Calculated properties

1. amorphous Al2O3 film surface with an areal OH density of 7.2/nm², tetrakis(dimethylamido)molybdenum adsorbed on a full inhibitor layer of acetylacetone (enol) (bound by Hacac + OH* → C5H7O2* + H2O; 3.6 per nm²), less one molecule per cell,, 1.11 nm² supercell: r2SCAN+rVV10 (remark: one patch of a glass that a learned potential made; the slab has a lower form) shortest Mo–H distance between the molecule and an inhibitor (Mo in the molecule, H in the inhibitor) 3.11 angstrom, height of the precursor Mo atom above the topmost heavy atom of the undisturbed layer 1.1 angstrom, net QTAIM (Bader) charge of the adsorbed species 0.02 e
2. antiparallel-stacked HfSe2 bilayer in the AbC AcB configuration, notation starts at the bottom, capitals mark anions, subject to a perpendicular field D/ε0, positive when directed upward, structure kept fixed: rev-vdW-DF2 (remark: not checked against measurements) frozen-ion polarizability normal to the layers per area divided by the vacuum permittivity ε_0 (slope of potential jump vs. field) 10.57 angstrom
3. CdCu2 Laves phase [P63/mmc]: PBEsol + Boltzmann transport (remark: the same calculation in r2SCAN missed its lab check) ρ_ph along the a axis at 673 K 14.7 μΩ cm, electrical resistivity due to phonon scattering at 673 K, current along c 18.8 μΩ cm, average electrical resistivity over crystal directions at 673 K, phonon scattering only 15.8 μΩ cm
4. methyl-functionalized amorphous SiO2 (model of SiOCH) with 2.8 Si-CH3/nm² and 1.4 OH/nm², HfCl4 adsorbed on a full inhibitor layer of bis(dimethylamino)dimethylsilane (bound by SiMe2(NMe2)2 + H* → SiC4H12N* + C2H7N; 0.7 per nm²), 1.45 nm² supercell: transition-state theory on r2SCAN+rVV10 (remark: not checked against measurements; one patch of a glass that a learned potential made; the slab may have a lower form; with estimated vibrations) Arrhenius parameter E_a of molecular desorption at 250 °C 0.36 eV, log₁₀ of the Arrhenius prefactor for desorption of the intact molecule, in s⁻¹, at 250 °C 16.5, decadic logarithm of the molecular desorption rate constant in s⁻¹ at 150 °C 12.1, decadic logarithm of the molecular desorption rate constant in s⁻¹ at 250 °C 13.0
5. amorphous InGaZnO4 of low density (4.75 g/cm³), O atom (bonded to 2 In and 1 Zn; 3.71 Å from the defect) at interstitial H (charge -1; as a hydroxyl; nearest metals Ga at 2.3 Å, In at 2.6 Å, Zn at 3.0 Å, Ga at 3.1 Å and In at 3.1 Å): LAK on r2SCAN geometries (remark: such values missed their lab check; a learned potential made the glass; metals trap two of the electrons, and in HSE06 such forms are almost never as stable as charge +1; the sign means little, as η is near 1) ¹⁷O NMR quadrupolar coupling parameter C_Q -5.12 MHz
6. decomposition of surface-bound SiHI to SiI* and H* on Ru/Si-terminated CsCl-type RuSi (110): harmonic transition-state theory on rev-vdW-DF2 (remark: this method missed its lab check on barriers) log₁₀ of the forward rate constant k_f (s⁻¹) at 200 °C 10.5, log₁₀ of the forward rate constant k_f (s⁻¹) at 300 °C 11.0, log₁₀ of the forward rate constant k_f (s⁻¹) at 400 °C 11.4, log10 of the backward rate constant in site⁻¹ s⁻¹ at 300 °C and unit coverages 10.5
7. P42/nmc tetragonal ZrO2, Be on 3.12% of cation sites, compensating O vacancies on 1.56% of O sites, no applied stress, one SQS realization with cell contents Zr31BeO63: HSE (remark: not checked against measurements; the tetragonal cell is distorted, and is tetragonal only on average; the cell is held, and may deform if free) average high-frequency dielectric constant ε_∞ 4.62
8. Al3Pt2 [P-3m1], random vacancies on the Pt sublattice, 6.0 defects per 100 lattice sites, i.e. 15% of the Pt sublattice: LDA on PBEsol geometries electronic density of states at the Fermi energy, N(E_F) 0.21 states/(eV atom)